Simulation summary

amorphous InGaO_x (In/Ga = 2/1), In atom (bonded to 5 O and 1 H; to 6 O without the defect; 2.17 Å from the defect) at an O vacancy holding one H (charge +1; as H on metal; the missing O was bonded to 2 In and 1 Ga; nearest metals Ga at 1.9 Å, In at 2.1 Å, In at 2.2 Å, In at 3.4 Å and In at 3.6 Å) by LAK on r²SCAN geometries (remark: such values missed their lab check, which had only other elements; a learned potential made the glass) => C_Q (e²qQ/h) of ¹¹⁵In -322 MHz
amorphous InZnO_x (In/Zn = 5/1), In atom (with a share of the trapped electrons; neighbours O at 2.13, 2.22, 2.25 and 2.27 Å; nearest metal In at 3.02 Å; 1.81 Å from the defect) at an O vacancy (charge 0; the missing O was bonded to 3 In; nearest metals In at 1.8 Å, In at 1.9 Å, In at 2.2 Å, Zn at 3.4 Å and Zn at 3.5 Å) by r²SCAN (remark: such values missed their lab check, which had only other elements; a learned potential made the glass; it may ionize in a larger cell; includes a lasting rearrangement of the glass) => C_Q (e²qQ/h) of ¹¹⁵In -147 MHz, EFG tensor asymmetry 0.38
amorphous InGaO_x (In/Ga = 1/1), In atom (bonded to 5 O; to 6 O without the defect; 3.68 Å from the defect) at an O vacancy with one H 3.7 Å away (charge -1; as H on metal; the missing O was bonded to 1 In and 2 Ga; the metals nearest to the vacant site are In at 1.5 Å, In at 2.0 Å, In at 2.4 Å, In at 3.3 Å and Ga at 3.3 Å) by HSE06 on r²SCAN geometries (remark: such values missed their lab check, which had only other elements; a learned potential made the glass; it may ionize in a larger cell; metals trap two of the electrons, and in HSE06 such forms are almost never as stable as charge +1) => C_Q (e²qQ/h) of ¹¹⁵In 287 MHz
amorphous In-Ga-Zn oxide (In:Ga:Zn = 3:1:1), In atom (bonded to 5 O; to 6 O without the defect; 2.60 Å from the defect) at an O vacancy holding one H (charge +1; as H on metal; the missing O was bonded to 2 In and 1 Ga; nearest metals Ga at 1.8 Å, In at 2.1 Å, In at 2.6 Å, In at 3.2 Å and In at 3.7 Å) by LAK on r²SCAN geometries (remark: such values missed their lab check, which had only other elements; a learned potential made the glass) => C_Q (e²qQ/h) of ¹¹⁵In 248 MHz
amorphous InGaZnO4 cooled from the melt at 270 K/ps, In atom (bonded to 6 O; 3.85 Å from the defect) at an O vacancy with one H 4.6 Å away (charge +1; as H on metal; the missing O was bonded to 1 In and 3 Zn; the metals nearest to the vacant site are Zn at 1.9 Å, Zn at 2.3 Å, In at 2.6 Å, Zn at 2.9 Å and Ga at 3.2 Å) by HSE06 on r²SCAN geometries (remark: such values missed their lab check, which had only other elements; a learned potential made the glass; includes a lasting rearrangement of the glass) => C_Q (e²qQ/h) of ¹¹⁵In 267 MHz
amorphous InGaO_x (In/Ga = 3/1), In atom (bonded to 6 O; 3.59 Å from the defect) at an O vacancy (charge +2; the missing O was bonded to 3 In; nearest metals In at 2.5 Å, In at 2.6 Å, In at 2.9 Å, Ga at 3.1 Å and In at 3.2 Å) by LAK on r²SCAN geometries (remark: such values missed their lab check, which had only other elements; a learned potential made the glass; includes a lasting rearrangement of the glass) => C_Q (e²qQ/h) of ¹¹⁵In -138 MHz
amorphous form of In2O3, In atom (bonded to 6 O; 3.91 Å from the defect) at an O vacancy holding one H (charge -1; as H on metal; the missing O was bonded to 3 In; nearest metals In at 1.7 Å, In at 1.9 Å, In at 2.2 Å, In at 3.3 Å and In at 3.7 Å) by HSE06 on r²SCAN geometries (remark: such values missed their lab check, which had only other elements; a learned potential made the glass; the structure isn't a minimum in HSE06; it may ionize in a larger cell; metals trap two of the electrons, and in HSE06 such forms are almost never as stable as charge +1) => C_Q (e²qQ/h) of ¹¹⁵In 275 MHz
a-InGaZnO (In:Ga:Zn = 4:1:1), In atom (bonded to 6 O at 2.10 to 2.48 Å), defect-free, quenched sample 5 by LAK on r²SCAN geometries (remark: such values missed their lab check, which had only other elements; a learned potential made the glass; the sign means little, as η is near 1) => C_Q (e²qQ/h) of ¹¹⁵In 178 MHz
amorphous In-Zn oxide (In:Zn = 2:1), In atom (with a share of the trapped electrons; neighbours O at 2.08, 2.41, 2.41 and 2.45 Å; nearest metal In at 3.04 Å; 1.54 Å from the defect) at an O vacancy with one H 2.7 Å away (charge -1; as H on metal; the missing O was bonded to 3 In and 1 Zn; the metals nearest to the vacant site are In at 1.5 Å, In at 2.1 Å, Zn at 2.2 Å, In at 2.4 Å and In at 3.7 Å) by LAK on r²SCAN geometries (remark: such values missed their lab check, which had only other elements; a learned potential made the glass; it may ionize in a larger cell; metals trap two of the electrons, and in HSE06 such forms are almost never as stable as charge +1) => C_Q (e²qQ/h) of ¹¹⁵In -438 MHz, EFG tensor asymmetry 0.09
amorphous In-Ga-Zn oxide (In:Ga:Zn = 3:2:1), In atom (bonded to 5 O at 2.08 to 2.28 Å), defect-free, quenched sample 3 by r²SCAN with semicore states (remark: such values missed their lab check, which had only other elements; a learned potential made the glass; the sign means little, as η is near 1) => C_Q (e²qQ/h) of ¹¹⁵In 112 MHz
a-InGaZnO (In:Ga:Zn = 10:1:1), In atom (bonded to 5 O at 2.08 to 2.17 Å), defect-free, quenched sample 7 by LAK on r²SCAN geometries (remark: such values missed their lab check, which had only other elements; a learned potential made the glass) => C_Q (e²qQ/h) of ¹¹⁵In 153 MHz